Calculated properties

Formula  Space group  System  Method  Remark  Highest zone-center phonon frequency [cm-1]
YPd5Te  P4/mmm  -  GGA-PBEsol  without LO-TO splitting  199
SrZrP2O8  C2/m  on the lattice of BaZrP2O8  r²SCAN  without LO-TO splitting  1179
YPd  Cmcm  -  MEAM (force field)  without LO-TO splitting  202
Ba2AgAuP2  P-6m2  -  PET-OMat-S (machine-learned potential)  without LO-TO splitting  203
Ag2 K2 Se4 Zr1  #12  -  MACE-MPA-0+D3(BJ) (machine-learned potential)  without LO-TO splitting  188
Ge1 O6 Si1 Sn1  #149  -  MACE-MPA-0+D3(BJ) (machine-learned potential)  without LO-TO splitting  771
Br4 Rb2 Se1  #139  +1% biaxial strain in the (110) plane  SG4  without LO-TO splitting  183
Sc3GaN4  I4/mmm  -  r²SCAN  without LO-TO splitting  571